Simulation summary

| crystal | space group | theory | remark | magnetization M [μB per atom] |
|---|---|---|---|---|
| Co$_{3}$Cu$_{2}$O$_{4}$ | R-3m, No. 166 | r²SCAN+U | - | 0.0 |
| Au$_{2}$Ta$_{3}$Se | P4/nmm, No. 129 | r²SCAN+rVV10 | - | 0.0 |
| SrNaP | Pnma, No. 62 | r2SCAN | - | 0.0 |
| Ni9Sn | P-3m1 | r2SCAN | the magnetic order is undecided | 0.0 |